Simulation summary

SiGe (F-43m) with Zn on 1.56% of the Ge sites (3.7×10²⁰ cm⁻³) (ordered alloy, periodic array of neutral dopants, at the undoped r2SCAN lattice) was studied in r2SCAN (remark: not checked against measurements), where its ⟨Δa/a⟩ expected on full cell relaxation equals -0.008 %, its dopant lattice expansion coefficient β = (Δa/a)/N equals -0.22 Å³ and its calculated lattice-strain component of ΔE_g upon doping equals 0.000 eV.
Within r2SCAN, Mg-doped GaP (F-43m, 7.7×10²⁰ cm⁻³, 3.12% of Ga sites substituted) (neutral dopants in a periodic supercell, undoped r2SCAN lattice parameters) (remark: not checked against measurements) is found to have a ⟨Δa/a⟩ expected on full cell relaxation of 0.176 %, a dopant lattice expansion coefficient β = (Δa/a)/N of 2.29 Å³ and a calculated lattice-strain component of ΔE_g upon doping of 0.009 eV.
Within r2SCAN, Ga-doped InAs (F-43m, 5.6×10²⁰ cm⁻³, 3.12% of In sites substituted) (neutral dopant superlattice, r2SCAN+rVV10 cell parameters of the undoped host) (remark: not checked against measurements) is found to have a ⟨Δa/a⟩ expected on full cell relaxation of -0.222 %, a dopant lattice expansion coefficient β = (Δa/a)/N of -4.00 Å³ and a calculated lattice-strain component of ΔE_g upon doping of 0.037 eV.
N-doped CdTe (F-43m, 9.0×10²⁰ cm⁻³, 6.25% of Te sites substituted) (neutral dopant superlattice, r2SCAN+rVV10 cell parameters of the undoped host) was studied in r2SCAN (remark: not checked against measurements), where its ⟨Δa/a⟩ expected on full cell relaxation equals -1.541 %, its dopant lattice expansion coefficient β = (Δa/a)/N equals -17.06 Å³ and its calculated lattice-strain component of ΔE_g upon doping equals 0.150 eV.